We ran HSE06 on tetragonal magnesium zirconate [I4/mcm] and found that its average volume per atom is 12 Å³ per atom.
When a (101̄1) slab of hexagonal platinum [P6₃/mmc] (8.6 Å film) is calculated with vdW-DF, the work function Φ is 5.6 eV. When Pt (fcc (A1), Fm-3m) is measured, the work function is 5.3 eV (thermionic).
When neutral antisite cobalt on the germanium sublattice in orthorhombic Ru₃Co₃Ge₂Si₄ [Amm2] (36-atom cell, from the pure elements) is calculated with PET-OMat-S (machine-learned potential), the defect formation enthalpy ΔHf is -0.4 eV.
When Rb2CaMgBi2 [P-4m2] is calculated with r2SCAN, the calculated max. energy gap near EF is 1.000 eV and the calculated energy gap between occupied and unoccupied states is 1.000 eV.
We ran r2SCAN+SOC on a freestanding sheet of monoclinic VTeSe₄ [C2/m] (1 layer) and found that its work function Φ is 5.7 eV.
When a (100) slab of monoclinic EuTiO₃Cl [C2/m] (9.3 Å film) is calculated with HSE06, the largest local spin magnetic moment μ_spin is 5.929 μ_B.
When orthorhombic BaLa₂S₄ [Cmcm] is calculated with r2SCAN, the calculated max. energy gap near EF is 2.014 eV and the calculated energy gap between occupied and unoccupied states is 2.014 eV.
When a (112̄0) slab of rhombohedral KClF₆ [R3̄] (3.7 Å film) is calculated with TASK, the ionization potential (IP) is 8.4 eV.
When a (001)-oriented film of YSc₂Te₄ (about 13 Å thick (on the ordered crystal's own axes)) is calculated with HSE06, the D(E) averaged from about 0.2 eV below to about 0.2 eV above EF is 0.447 states/eV per atom.
We ran PBEsol on a (100) slab of monoclinic ordered TlBr₀.₈I₀.₂ [C2/m] (13.5 Å film) and found that its E_surf is 0.2 J/m2.
We ran HSE06 on a neutral La vacancy in cubic Laves phase LaAl2 [Fd-3m] (24-atom cell) and found that its D(E) averaged from about 0.4 eV below to about 0.4 eV above EF is 0.439 states/eV per atom.
We ran r2SCAN on a substitutional gallium impurity at the indium site in triclinic Ca₈PtIn₂ [P1̄] (1 in 6) and found that its energy of substitution is 0.3 eV.
When a neutral missing calcium atom in orthorhombic CaCuO₂ [Cmmm] (32-atom cell) is calculated with r2SCAN+D4, the D(E) averaged from about 0.4 eV below to about 0.4 eV above EF is 0.533 states/eV per atom.
We ran r2SCAN+SOC on a (010) slab of monoclinic Sc₂AgGa₂ [C2/m] (4.2 Å film) and found that its D(E) averaged from about 0.2 eV below to about 0.2 eV above EF is 1.011 states/eV per atom.
We ran PBEsol on a (010) slab of monoclinic Hf₂CoSn [P2₁/m] (5.4 Å film) and found that its D(E) averaged from about 0.2 eV below to about 0.2 eV above EF is 0.808 states/eV per atom.
We ran PBEsol on La2CuSn6 [Amm2] and found that its bulk modulus is 66 GPa.